formula  case  functional  remark  oxygen K-edge photoabsorption cross section at peak 1 of 2 [Mb]  O K-edge absorption cross section at the 2nd of 2 peaks [Mb]
InGaZnO<sub>4</sub> (amorphous)  O atom (of a hydroxyl; neighbours Ga at 1.93 Å (which has 4 O), Ga at 1.95 Å (5 O); H at 0.978 Å; 0.98 Å from the defect) at interstitial H (charge +1; as a hydroxyl; nearest metals Ga at 2.4 Å, Ga at 2.5 Å, Zn at 2.7 Å, Ga at 3.0 Å and Ga at 3.1 Å), smeared by 1 eV, energy axis anchored to the peak position measured for ZnO  r2SCAN with a full core hole  not checked against measurements; a learned potential made the glass  1.75  1.39